DFT results

We ran r2SCAN with a full core hole on an O atom (of a hydroxyl; neighbours Ga at 1.90 Å (which has 5 O), Ga at 2.01 Å (6 O); H at 0.969 Å; 0.97 Å from the defect) at interstitial H (charge +1; as a hydroxyl; nearest metals Ga at 2.3 Å, Ga at 2.6 Å, Ga at 2.7 Å, Ga at 2.8 Å and Ga at 2.9 Å) in am-Ga₂O₃ (broadened by 1 eV, energy scale aligned to the experimental peak of ZnO) (remark: such values missed their lab check; a learned potential made the glass; includes a lasting rearrangement of the glass) and found that its onset of the O K-edge absorption (where the cross-section reaches 0.25 Mb) is 534.03 eV, its centroid of the O K-edge absorption (over 528 to 548 eV) is 539.65 eV, its peak energy of the O K-edge absorption (1st of 2 peaks) is 536.2 eV and its peak energy of the O K-edge absorption (2nd of 2 peaks) is 541.5 eV. When the reaction HfI4 → HfI3* + I* at a full inhibitor layer of trimethoxy(propyl)silane (bound by Si(nPr)(OMe)3 → SiC6H15O3* + ½ H2; 1.9 per nm²), less one molecule per cell, on clean Ru(0001) (surface cell area 1.57 nm²) is calculated with rev-vdW-DF2//r2SCAN+rVV10 (remark: not checked against measurements), the reaction energy (from the separated reactants to the adsorbed products) is -4.41 eV. When solid Cu(C5H2F7N2)2 (C5H2F7N2 has SMILES N=C(C(F)=C([NH-])C(F)(F)F)C(F)(F)F) (molecular crystal, space group P21/c, 4 formula units per primitive cell) is calculated with r2SCAN-D4//rev-vdW-DF2 (remark: the same calculation in rev-vdW-DF2 missed its lab check on differences between like compounds), the static sublimation energy (no vibrations) is 122.8 kJ/mol, the sublimation enthalpy at 298 K (estimated as the static energy minus 2RT) is 117.9 kJ/mol and the D4 dispersion part of the static sublimation energy is 70.3 kJ/mol. We ran LAK on r2SCAN geometries on an O atom (bonded to 1 In, 1 Ga and 2 Zn; 3.57 Å from the defect) at interstitial H (charge -1; as H on metal; nearest metals Zn at 1.6 Å, Zn at 2.6 Å, Ga at 2.7 Å, Zn at 3.1 Å and In at 3.1 Å) in InGaZnO₄ (amorphous, low density, 5.24 g/cm³) (remark: such values missed their lab check; a learned potential made the glass; usually not the lowest form at this charge) and found that its quadrupole coupling C_Q of ¹⁷O is -2.50 MHz. We ran optB88-vdW//rev-vdW-DF2 on SiH₂F(ads) → SiHF(ads) + H(ads) on tetragonal MoSi₂(110) (Mo/Si termination) (remark: the same calculation in rev-vdW-DF2 missed its lab check) and found that its activation barrier from the adsorbed reactant is 0.36 eV. We ran optB88-vdW//rev-vdW-DF2 on the reaction SiF3CH3* → CH3* + SiF3* on Si-terminated CoSi2(111) (remark: the same calculation in rev-vdW-DF2 missed its lab check) and found that its activation barrier from the adsorbed reactant is 2.17 eV and its energy of the transition state relative to the gas-phase reactant is 1.81 eV. When a Mo atom (in Cl2H2MoNO; bonded to O, N and 2 Cl, and to O of the surface) of the adsorbed product of the step O-MoOCl3* + NH3 → O-MoOCl2(NH2)* + HCl (earlier: MoOCl4 binds at O-H and loses Cl as HCl) on hydroxylated α-cristobalite SiO₂(101) (single silanols, 4.9 OH/nm²) (coverage = 0.61/nm2) is calculated with r2SCAN on r2SCAN+rVV10 geometries (remark: the product may have lower forms; less sure, as electrons probably drifted into a level that the hole pulls down), the Bader charge of Mo (with the core hole, counting its charge) is 2.21 e and the adsorbate's gain of Bader electrons with the core hole (which overstates the charge transfer) is 0.33. When the reaction SiBrCl2* → SiCl2* + Br* on Si/Ti-terminated C54-TiSi2(131) (axes a < b < c) is calculated with optB88-vdW//rev-vdW-DF2 (remark: not checked against measurements), the reaction energy (each species adsorbed separately) is -1.09 eV. When the reaction Ta(NH2)Cl2* → Ta(NH)Cl2* + H* on N-terminated ε-TaN(10-11) is calculated with optB88-vdW//rev-vdW-DF2 (remark: the same calculation in rev-vdW-DF2 missed its lab check), the activation barrier from the adsorbed reactant is 1.00 eV. When a Ga atom (neighbours O at 1.86, 1.89 and 1.90 Å; H at 1.60 Å; nearest metal Ga at 2.99 Å; 1.6 Å from the defect) at interstitial H (charge -1; as H on metal; nearest metals Ga at 1.6 Å, Ga at 2.1 Å, Zn at 2.9 Å, Ga at 3.2 Å and Ga at 3.2 Å) in amorphous phase of In-Ga-Zn-O with 2:1:2 cation stoichiometry is calculated with LAK ΔSCF on r2SCAN geometries (remark: not checked against measurements; a learned potential made the glass; usually not the lowest form at this charge; without the cell's charged background, about 0.2 eV higher per unit of positive charge), the core-level Ga 2p binding-energy shift (relative to its element's mean in the defect-free film) is -0.05 eV. When a C atom (in C2HF3O2; bonded to 3 F and C) of reacted CF3COOH (inserted into a surface Si-Si bond) on hydrogen-passivated Si(100)-2×1 surface with a single H on every dimer atom (coverage = 0.85/nm2) is calculated with PBEsol ΔSCF on r2SCAN+rVV10 geometries (remark: not checked against measurements; other products may be lower; less sure, as electrons probably drifted into a level that the hole pulls down), the core-level C 1s binding-energy shift (relative to C bonded to 3 F and C in gaseous CF3COOH) is -2.32 eV. When electron ionization of gaseous CdO with loss of a neutral oxygen atom to leave Cd⁺ + 2e⁻ is calculated with ωB97M-V//ωB97X-D3(BJ) (remark: not checked against measurements; spin-contaminated; the neutral has a lower form), the thermochemical threshold energy at 0 K is 9.63 eV. When a surface C atom (bonded to 6 Ta; 2.2 Å below the surface's top heavy atom; one of 13 alike) of clean TaC(100) surface is calculated with r2SCAN ΔSCF on r2SCAN+rVV10 geometries (remark: its lab check passed, but had no case like this), the core-level C 1s binding energy (from the Fermi level, calibrated to one measured line) is 283.35 eV, the core-level C 1s binding-energy shift (relative to the substrate's own line) is 0.26 eV, the initial-state part of the C 1s shift (relative to the substrate's own line) is 0.19 eV and the final-state (screening) part of the C 1s shift (relative to the substrate's own line) is 0.07 eV. When the ligand transfer F* + BCl3 → Cl* + BFCl2, which hands Cl to a top Al atom (originally bonded to 6 F) on sixfold-coordinated site on the α-AlF₃ (01-12) surface (1.92 nm² supercell) is calculated with r2SCAN+rVV10, the length of the new Cl-Al bond in the product is 2.14 Å. When a single Al adatom on Al(111) with Zn in a quarter of its top layer is calculated with transition-state theory on RPBE with r2SCAN+rVV10's prefactor (remark: not checked against measurements; a lower route may have been missed; the added element's arrangement is assumed; the prefactor is assumed, and may be tenfold off), the rate per path of exchange with a surface atom (25 °C) is 9.5e+08 s⁻¹, the rate per path of exchange with a surface atom (100 °C) is 5e+09 s⁻¹, the rate per path of exchange with a surface atom (250 °C) is 3.3e+10 s⁻¹ and the rate per path of exchange with a surface atom (400 °C) is 9.6e+10 s⁻¹. We ran HISS on an O vacancy near the SiO₂/Si₀.₇₅Ge₀.₂₅(001) interface, with Si₀.₇₅Ge₀.₂₅ strained to Si (distance to interface 2 = 4.5 Å, in a-SiO₂, Si coordination number 2) (remark: one site in one model; not converged with the cell's size; the same calculation in HSE06 missed its lab check) and found that its effective correlation energy U (charge +1) is -1.87 eV. We ran DLPNO-CCSD(T)/CBS//B3LYP-D4 plus ωB97M-V/SMD solvation on aqueous Si-Br hydrolysis on post-halogen-etch Si (SiH₂(SiH₃)-Br cluster) with H₃O⁺ as the acid (3 added explicit waters, c(etchant) = 1 mol/L, along the associative path) (remark: this method missed its lab check; no saddle was found, so a constrained structure stands in for it; probably too high, as the hydronium must stay beside the bond) and found that its Gibbs energy of the first transition state relative to the separated reactants (Si-O forms, 25 °C) is 56.9 kJ/mol. We ran PBE0-D3(BJ)/SMD//B3LYP-D4 on the aqueous cleavage of the Si-Si bond of SiH2(SiH3)-SiH3 (a cluster model of silicon) by H3PO4 (3 further explicit waters, etchant at 1 mol/L, direct path with no adduct) (remark: this method missed its lab check; the change with temperature is unreliable) and found that its log10 of the Eyring rate per bond in s⁻¹ (80 °C, 1 mol/L of etchant) is -8.3 and its log10 of the Eyring rate per bond in s⁻¹ (160 °C, 1 mol/L of etchant) is -6.2. When polar Pca2₁ orthorhombic Hf₀.₅Zr₀.₅O₂ ((001) film with εxx = εyy = +3% in the film plane, one quasirandom Hf₁₆Zr₁₆O₆₄ supercell, monodomain, index 1 for the long axis, index 3 for the polarization direction relative to fluorite) is calculated with r2SCAN (remark: not checked against measurements), the piezoelectric constant d33,f of a clamped film (along its normal) is -8.03 pm/V. When the gas-phase ion-pair formation e⁻ + Se(SiMe3)Cl → SeCl⁻ + SiMe3⁺ + e⁻ is calculated with r2SCAN-D4//ωB97X-D3(BJ) (remark: not checked against measurements), the thermochemical threshold energy at 0 K is 7.18 eV. We ran r2SCAN on an O atom (bonded to 3 In and 1 Zn; 3.35 Å from the defect) at an O vacancy holding two H (charge 0; as two H on metals; the missing O was bonded to 3 In; nearest metals In at 2.0 Å, In at 2.1 Å, In at 2.3 Å, In at 2.8 Å and In at 3.3 Å) in amorphous In-Zn oxide (In:Zn = 5:1) (remark: not checked against measurements; a learned potential made the glass; with the core hole its sign may differ) and found that its initial-state O 1s binding-energy shift (relative to its element's mean in the defect-free film) is -0.49 eV and its initial-state O 1s binding-energy shift (relative to the same atom without the defect) is 0.01 eV. When the reaction [C5H7O2]* + Ru(PhEt)(Et-chd) → [C5H7O2]Ru(PhEt)* + Et-chd (Ru(PhEt)(Et-chd) = (1-ethyl-1,4-cyclohexadiene)(ethylbenzene)ruthenium) at a full inhibitor layer of acetylacetone (enol) (bound by Hacac → C5H7O2* + ½ H2; 3.4 per nm²), less one molecule per cell, on bare TiN(100) (1.78 nm² cell, gas at 10 Pa) is calculated with transition-state theory on optB88-vdW//r2SCAN+rVV10 (remark: not checked against measurements; a higher saddle may lie on the way; a spectator ligand has slipped on or left its metal; from a constrained structure, not a true saddle; its electronic state is in doubt; with estimated vibrations), the log10 of the net rate per site in s⁻¹, ignoring competing reactions (150 °C) is -18.1, the log10 of the net rate per site in s⁻¹, ignoring competing reactions (250 °C) is -14.8 and the log10 of the net rate per site in s⁻¹, ignoring competing reactions (350 °C) is -12.6. We ran CCSD(T)//ωB97X-D3(BJ) on the electron-attachment-induced cleavage of vapor-phase CHI₃ into neutral CI₃ and the atomic hydrogen anion (remark: not checked against measurements) and found that its thermochemical threshold energy at 0 K is 3.13 eV. We ran harmonic transition-state theory on r2SCAN+rVV10//rev-vdW-DF2 on the dissociation of adsorbed CoH(PF₃)₃ into adsorbed Co(PF₃)₃ and H on the Co/Si-terminated CoSi(100) surface (remark: the same calculation in rev-vdW-DF2 missed its lab check on barriers; the energy of spin polarization is rev-vdW-DF2's; the slab's lower magnetic state isn't used) and found that its log10 of the forward rate constant in s⁻¹ (200 °C) is 10.1, its log10 of the forward rate constant in s⁻¹ (300 °C) is 10.7 and its log10 of the forward rate constant in s⁻¹ (400 °C) is 11.0.